[r²SCAN+rVV10] H-Si(100) surface (2×1, 1 H on each dimer atom), etch step (*Si)2(*SiH)Si• + CH3Cl(g) → (*Si)2(*SiH)SiCl + CH3(g) (the dangling bond taking Cl from CH3Cl), 1.18 nm² surface cell (remark: its k-points omit Γ, so the gap may be too wide): E_LUMO − E_vac of the slab (after the step, any gaseous product desorbed) = -3.78 eV
[RPBE//r²SCAN+rVV10] Ir(111), with a quarter layer of O in fcc hollows (2×2), after adsorbing 23.6 F per nm², reaction HF(g) → F(surface) + 1/2 H2(g), 1.02 nm² cell (remark: r2SCAN+rVV10 missed its lab check; a rebuilt layer, which a real surface needn't reach): integral reaction energy at this coverage, averaged from zero coverage = 1.04 eV
[HSE06] β-Ga2O3 (C2/m), complex formed by a lithium atom occupying a gallium lattice site and a chlorine atom occupying an oxygen lattice site, charge +1, spin 1, on the Ga site with 4 O at a mean 1.84 Å and the O site with 3 Ga at a mean 1.91 Å, about Cs symmetry, nucleus: Ga with 4 O at 1.83 to 1.86 Å, 3.19 Å from the atom with the most spin, mean of 2 alike: nuclear quadrupole coupling constant (NQCC) of gallium-69 = 18.0 MHz, ηQ = 0.77, Voronoi spin population of the atom = -0.003 electrons, s-projected spin magnetization within the atom's PAW sphere = -0.001 electrons, site-projected net spin of p character (PAW sphere) = -0.002 electrons, integrated d spin density inside the atomic PAW sphere = 0.001 electrons
[r2SCAN] O interstitial near the Si(001) interface with Si2N2O, Δz = 0.3 Å into Si from interface 2, 2 Si bonded in the 0 state, 2 Si in the -2 state (remark: one site in one model; a metastable level in HSE06; its rebonding leaves an atom further out short of a bond; the defect moves or rebonds away from this site; the same calculation in HSE06 missed its lab check): thermodynamic charge-state transition energy (-1/-2) from the top of the silicon valence band = 0.24 eV
[harmonic transition-state theory on optB88-vdW//rev-vdW-DF2] reaction Ni(CH2CHCH2)(Cp)* + H* → Ni(Cp)* + CH3CHCH2* on Al-terminated NiAl(100) (remark: the same calculation in rev-vdW-DF2 missed its lab check on barriers; no saddle was found on the path): 200 °C forward rate constant per site at unit coverages, log10(k/s⁻¹) = 2.7, 300 °C forward rate constant per site at unit coverages, log10(k/s⁻¹) = 4.6, 400 °C forward rate constant per site at unit coverages, log10(k/s⁻¹) = 5.9, log10 of the reverse rate constant in s⁻¹ at 300 °C, per site at unit coverages = -2.5
[PBEsol on HSE06 geometries] 4H-SiC, complex formed by a scandium atom occupying a silicon lattice site and a phosphorus atom occupying a silicon lattice site, 4H polytype, charge +1, spin 1/2, on the quasi-cubic site of Si and the quasi-cubic site of Si, about C1 symmetry, nucleus: C with 4 Si at 1.87 to 1.90 Å, 2.81 Å from the atom with the most spin: A_iso(¹³C) = 6.45 MHz, anisotropic ¹³C HFC A_aniso (A∥ = A_iso + 2A_aniso) = 6.57 MHz, Voronoi spin population of the atom = 0.060 electrons
[r²SCAN+rVV10] silanol-terminated alpha-cristobalite SiO2 (101) surface, 4.9 OH nm⁻², all single silanols, etch step (*NH)2(*O)SiF + HF(g) + NH3(g) → (*NH)(*O)SiF2···*NH2 + NH3(g) (HF adding across the Si-N back bond, with NH3 as the proton's relay; NH in place of two of the site's O neighbours), 1.63 nm² surface cell (remark: a proton is already shared or passed in the adsorbed state): zero-point energy correction to the co-adsorption energy of the reactant pair before reaction = 0.20 eV
[PBEsol] adsorbate-free Rh(111), band of the rock of CH3 bonded to two Rh (2 modes per cell) at the reacting site after the step OMe* → O* + CH3* (earlier: OMe is adsorbed alone), cell area 1.0 nm² (remark: such values missed their lab check in r2SCAN+rVV10; the product may have lower forms): intensity-weighted mean harmonic frequency = 643 cm-1
[optB88-vdW//rev-vdW-DF2] BH3 + F → BH2 + HF reaction with all species adsorbed on Pt(111) (remark: not checked against measurements): reaction energy with each species adsorbed separately = -0.66 eV
[r²SCAN-D4/SMD//B3LYP-D4] reaction of OH⁻ with the SiGe oxide model cluster Ge(OH)3-OSiH3 in water that breaks the Ge–O bond, microsolvated by 4 extra waters, 1 mol/L etchant, associative route (remark: this method missed its lab check): free energy of the pre-reaction complex with respect to the isolated reactants at 25 °C = -17.0 kJ/mol, relative Gibbs energy of TS1 (Ge-O formation, 25 °C, separated reactants taken as zero) = 6.2 kJ/mol, G_rel of the 1st intermediate (adduct, T = 25 °C, referenced to separated reactants) = -0.3 kJ/mol, ΔG(IM2) relative to isolated reactants (adduct, T = 25 °C) = -31.3 kJ/mol, G(TS3, Ge-O breaking) − ΣG(isolated reactants) at 25 °C = -6.4 kJ/mol, ΔG of the product complex vs. separated reactants (25 °C) = -31.2 kJ/mol
[r²SCAN ΔSCF on r²SCAN+rVV10 geometries] bare Mo(110), C atom (in C2H6Al; bonded to 3 H and Al) of the adsorbed product of the step AlHMe2 → AlMe2* + H*, coverage 0.89 per nm² (remark: its lab check passed, but had no case like this; the product may have lower forms): EB(C 1s) (EF = 0, calibrated to one experimental line) = 283.31 eV
[CCSD(T)//ωB97X-D3(BJ)] the gas-phase ligand exchange RhF6 + BCl3 → RhClF5 + BCl2F (remark: not checked against measurements): enthalpy change from reactants to products at 298 K = -104.1 kJ/mol
[r²SCAN+rVV10] initially clean NiSi(010) (Pnma setting, b the shortest axis) after adsorption of 7.1 N/nm², reaction N(g) → N(surface), 1.13 nm² surface cell (remark: not checked against measurements; a rebuilt layer, which a real surface needn't reach; the starting surface has a lower form): integral reaction energy at this coverage, averaged from zero coverage = -6.00 eV
[PBE0-D3(BJ)/SMD//B3LYP-D4 with no outer waters and a literature proton hydration energy] electrode reaction [WOF4(H2O)](aq) + e⁻ → [WOF4(H2O)]⁻(aq) (remark: the same calculation in ωB97M-V/SMD missed its lab check; the method's mean absolute error on like measurements is 0.38 V): standard redox potential (vs. SHE) = -0.11 V
[r²SCAN ΔSCF on r²SCAN+rVV10 geometries] adsorbate-free Co(0001), S atom (bonded to 3 O and C) of intact adsorbed MeSO3H, adsorbed at a surface density of 1.19 × 10¹⁴ per cm² (remark: its lab check passed, but had no case like this; at best metastable, as a reacted form is lower): EB(S 2p3/2) (EF = 0, calibrated to one experimental line) = 168.48 eV
[rev-vdW-DF2] CO adsorbed on Al/Co-terminated CoAl(110) precovered with 6.6 Al(CH3) per nm², 0.91 nm² cell: net atoms-in-molecules (AIM) charge of the adsorbate = -0.40 e, Δφ on adsorption = 0.07 eV, highest harmonic vibrational frequency of the adsorbate = 1896 cm-1
[r²SCAN+rVV10] CoF2(110) surface, top Co atom (originally bonded to 5 F) carrying 1 acac (the surface has 1 F fewer), 1.25 nm² surface cell: atomic charge of Co from Bader analysis = 1.53 e, total Bader charge on the ligands = -0.67 e, outward displacement of the Co atom = 0.11 Å, length of the shortest bond between Co and a surface atom = 2.01 Å, number of remaining Co–surface bonds = 5
[HSE06 on r²SCAN geometries] amorphous In-Zn-O with In:Zn = 1:2, Zn atom (bonded to 4 O at 1.90 to 2.06 Å) (the higher in coupling of 2 such), defect-free quenched configuration #5 (remark: such values missed their lab check; a learned potential made the glass): electric quadrupole interaction constant C_Q(⁶⁷Zn) = 23.6 MHz
[HISS] wurtzite BeO (P63mc), B on Be's site, net spin 0 μB at charge -1 and 1 μB at charge -2 (remark: it has rearranged away from the named sites; one charge is never the lowest (negative U); this method missed its lab check): trap level Et − Ev (-/2-) = 9.54 eV, trap depth Ec − Et (-/2-) = 1.30 eV
[r²SCAN on r²SCAN+rVV10 geometries] amorphous-phase Y2Si2O7, one He atom, most stable site in a single supercell, center 2.57 Å from the nearest unperturbed host atom, shortest guest–host distance d(He–O) = 2.60 Å (remark: not checked against measurements; a learned potential made the glass): incorporation energy relative to the isolated gas species (negative if bound) = 0.08 eV
[r2SCAN] ordered Mg0.25Zn0.75Se (P-43m), interstitial carbon atom, alloy with ordered site occupancies (remark: the spin is unsure; a lower state may be missing): μ_C in the PAW sphere at defect charge state q = -1 = 0.31 μ_B
[HSE06 on r²SCAN geometries] amorphous In-Ga-O with In:Ga = 2:1, O atom (bonded to 3 In and 1 Ga at 2.13 to 2.19 Å), defect-free quenched configuration #8 (remark: such values missed their lab check; a learned potential made the glass; the sign means little, as η is near 1): oxygen-17 quadrupolar coupling C_Q = 3.37 MHz
[BEEF-vdW on rev-vdW-DF2 geometries] bare Ni(111), ordered monolayer of the thiol C12H26S (R-SH → RS* + ½ H2, R = dodecyl), 5.5 molecules per nm², 2 per cell (remark: not checked against measurements): surface work function prior to functionalisation = 5.28 eV
[LAK on r²SCAN geometries] amorphous In-Ga-Zn oxide (In:Ga:Zn = 3:1:1), O atom (bonded to 3 In; 3.32 Å from the defect) at an O vacancy (charge +2; the missing O was bonded to 2 In and 1 Ga; nearest metals Ga at 2.1 Å, In at 2.2 Å, In at 2.3 Å, In at 3.2 Å and Zn at 3.3 Å) (remark: such values missed their lab check; a learned potential made the glass; includes a lasting rearrangement of the glass; the sign means little, as η is near 1): oxygen-17 quadrupolar coupling C_Q = 3.53 MHz
[RPBE-D3//r²SCAN+rVV10] NH2 adsorbed on the hydroxylated (0001) surface of α-Al2O3 carrying 5.1 terminal and 5.1 bridging OH per nm², coverage 0.73 per nm², reacted: NH3 (with H from the surface, unbound) (remark: not checked against measurements; other products may be lower): E_ads for reactive adsorption from the gas phase (negative if exothermic) = -1.38 eV
[harmonic transition-state theory on RPBE//rev-vdW-DF2] SiH3Cl* → SiH3* + Cl* on Si-terminated NiSi2(111) with 15.6 Si/nm² preadsorbed, surface cell area 1.15 nm² (remark: the reactant is unbound in this method, so this means little): base-10 logarithm of the forward reaction rate constant in s⁻¹ at 200 °C = 2.3, base-10 logarithm of the forward reaction rate constant in s⁻¹ at 300 °C = 4.0, base-10 logarithm of the forward reaction rate constant in s⁻¹ at 400 °C = 5.2
[r²SCAN on HSE06 geometries] rutile GeO2 (P4_2/mnm), ruthenium atom occupying a germanium lattice site, charge +1, spin 3/2, about D2h symmetry, nucleus: Ge with 6 O at 1.87 to 1.95 Å, 3.48 Å from the atom with the most spin, mean of 4 alike: Voronoi spin population of the atom = 0.002 electrons
[HSE06] F on As's site in free-standing monolayer arsenene (buckled honeycomb): lowest-energy charge state for a mid-gap Fermi level = 0.00 e, q_max (stable charge states) = 0.00 e, lowest thermodynamically stable charge state = -1 e
[ωB97M(2) with measured sublimation enthalpies and rev-vdW-DF2's formation energy of the solid] heterogeneous reaction Ti(C6H6)2(gas) + SiH4(gas) → TiSi(solid) + 2 C6H6(gas) + 2 H2(gas) (remark: the same calculation in ωB97M-V missed its lab check): ΔH_rxn(298 K) = -1.76 eV
[binary-encounter-Bethe (BEB) theory on G0W0 levels//ωB97X-D3(BJ)] gaseous SiMe3(OiPr), name: isopropoxytrimethylsilane (remark: this method missed its lab check): peak electron-impact total ionization cross section (TICS) = 23.3 Å²
[PBEsol] adsorbed zinc cluster of 4 atoms on single-layer MoS2, most stable configuration found, no reaction with the surface (remark: the same calculation in r2SCAN+rVV10 missed its lab check): binding energy per atom relative to isolated adatoms (positive = bound) = 0.34 eV, E_(N−1) + E1 − EN (adsorbed clusters and isolated adatom) = 0.44 eV, per-atom energy with the bulk metal as zero = 1.09 eV, energy released per atom on forming the adsorbed cluster from free gas-phase atoms (positive if exothermic) = 0.49 eV, energy required to break up into separate 2- and 2-atom clusters on the surface = 0.78 eV
[r2SCAN] low-density amorphous structure of InGaZnO4 at 5.24 grams per cubic centimetre, O atom (bonded to 2 In and 2 Zn; 3.10 Å from the defect) at an O vacancy with one H 2.3 Å away (charge +1; as H on metal; the missing O was bonded to 1 In, 1 Ga and 1 Zn; the metals nearest to the vacant site are In at 2.1 Å, Zn at 2.4 Å, Ga at 3.3 Å, In at 3.5 Å and Zn at 3.7 Å) (remark: such values missed their lab check; a learned potential made the glass; includes a lasting rearrangement of the glass): oxygen-17 quadrupolar coupling C_Q = -2.33 MHz, asymmetry parameter η of the electric field gradient tensor = 0.56